Simulation summary

crystal  symmetry  case  functional  remark  result
amorphous InGaZnO₄  -  O atom (bonded to 1 Ga and 2 Zn; 3.30 Å from the defect) at interstitial H (charge -1; as H on metal; nearest metals Zn at 1.6 Å, In at 2.1 Å, Zn at 2.8 Å, In at 3.0 Å and Ga at 3.3 Å)  r²SCAN  such values missed their lab check; a learned potential made the glass; usually not the lowest form at this charge  quadrupole coupling C_Q of ¹⁷O 3.18 MHz; field-gradient asymmetry η 0.50
alpha-quartz SiO2  P3221  Os on Si's site, net spin 0 μB at charge 0 and 1 μB at charge -1, in a metastable form at charge -1  r²SCAN  the spin is unsure; a lower electronic state was found; such values missed their lab check  relaxation energy (charge 0, from the geometry of charge -1) 1.90 eV; Huang Rhys factor (charge 0, from the geometry of charge -1) 81; effective phonon energy (charge 0, along the 0/-1 configuration coordinate) 20 meV; relaxation energy (charge -1, from the geometry of charge 0) 1.59 eV; Huang Rhys factor (charge -1, from the geometry of charge 0) 52; effective phonon energy (charge -1, along the 0/-1 configuration coordinate) 26 meV
anatase-structured TiO₂  -  I41/amd film, (001) orientation, biaxial strain of -0.5%, a ≤ b along the ideal anatase axes  GGA-PBEsol  the same calculation in r2SCAN+rVV10 missed its lab check; r2SCAN+rVV10 missed a lab check of how strain shifts anatase's soft mode  soft-mode frequency along a 235 cm-1; soft-mode frequency along b 235 cm-1; soft-mode frequency along c 324 cm-1; soft-mode share of the ionic permittivity along a 0.78; soft-mode share of the ionic permittivity along b 0.78; soft-mode share of the ionic permittivity along c 1
Cl at the Σ5 (210)[001] symmetric tilt grain boundary of Cu (fcc)  -  occupying Cu lattice sites, 1.17 solutes per nm²  r²SCAN  -  shortest Cl-Cu distance 2.21 Å; Bader charge of the Cl solute -0.62 e; expansion normal to the boundary, relative to the clean one 0.11 Å
Ru  P63/mmc  Os on Ru's site at the I1 stacking fault on (0001)  PBEsol on r2SCAN geometries  not checked against measurements  segregation energy (on the site nearest the fault plane, negative if bound) 0.009 eV; segregation energy (on the lowest site near the fault, negative if bound) -0.006 eV
a single Rh adatom on bare InP(110)  -  -  transition-state theory on rev-vdW-DF2 with r2SCAN+rVV10's prefactor  the same calculation in r2SCAN+rVV10 missed its lab check on barriers; it lies within the top layers, so is no ordinary adatom  rate per path of hopping in the easiest direction (25 °C) 16000 s⁻¹; rate per path of hopping in the easiest direction (100 °C) 690000 s⁻¹; rate per path of hopping in the easiest direction (250 °C) 5e+07 s⁻¹; rate per path of hopping in the easiest direction (400 °C) 5.5e+08 s⁻¹
clean silicon (001) surface with a 2×1 reconstruction  -  reaction Ga(CH3)3(g) → Ga(CH3)2* + CH3* (dissociative adsorption; the two halves go to the two atoms of one dimer) at whichever two nearby dimer atoms give the lowest path (bare Si and bare Si), 2.36 nm² supercell  r2SCAN+rVV10  this method missed its lab check on barriers; no saddle was found; the barrier from the intact adsorbed state is unknown  activation barrier (from the start of the path) 0.00 eV
amorphous In-Zn oxide (In:Zn = 1:2)  -  O atom (bonded to 2 In and 2 Zn; 3.92 Å from the defect) at an O vacancy holding one H (charge +1; as H on metal; the missing O was bonded to 2 In and 2 Zn; nearest metals Zn at 2.0 Å, Zn at 2.1 Å, In at 2.1 Å, In at 2.4 Å and Zn at 3.4 Å)  HSE06 on r2SCAN geometries  such values missed their lab check; a learned potential made the glass  quadrupole coupling C_Q of ¹⁷O -2.09 MHz
amorphous Si₃N₄ with 4.3×10¹⁴ cm⁻² NH₂ and 4.3×10¹⁴ cm⁻² NH  -  reaction AcOH → OAc* + H* (by O-H scission, opening one of the surface's Si-N bonds; AcOH = acetic acid), surface cell area 1.16 nm²  HSE06-D3(BJ)//r2SCAN+rVV10  not checked against measurements; its edge-sharing tetrahedra may be unusually reactive; one patch of a glass that a learned potential made; the slab has a lower form  reaction energy (from the separated reactants to the adsorbed products) -1.16 eV
one sodium atom on free-standing monolayer 1H-MoS₂ with one molybdenum vacancy  -  as adsorbed, periodic sheet model with 80 atoms  HSE06+rVV10 on r2SCAN+rVV10 geometries  -  highest filled level relative to the vacuum (on the atom's side) -5.32 eV; lowest empty level relative to the vacuum (on the atom's side) -4.62 eV
amorphous In₂O₃  -  O atom (bonded to 4 In at 2.03 to 2.21 Å), defect-free, melt-quenched sample 1  r2SCAN with semicore states  such values missed their lab check; a learned potential made the glass  quadrupole coupling C_Q of ¹⁷O -2.51 MHz
amorphous Al₂O₃ with 7.2 OH/nm²  -  Mo(CO)6 adsorbed on a full inhibitor layer of ethanol (bound by EtOH + OH* → C2H5O* + H2O; 5.4 per nm²), less one molecule per cell,, surface cell area 1.11 nm²  transition-state theory on r2SCAN+rVV10  not checked against measurements; one patch of a glass that a learned potential made; the slab has a lower form; with estimated vibrations  Arrhenius activation energy of molecular desorption (250 °C) 0.64 eV; log10 of the prefactor of molecular desorption in s⁻¹ (250 °C) 17.2; log10 of the rate constant of molecular desorption in s⁻¹ (150 °C) 9.6; log10 of the rate constant of molecular desorption in s⁻¹ (250 °C) 11.1; log10 of the rate constant of molecular desorption in s⁻¹ (350 °C) 12.0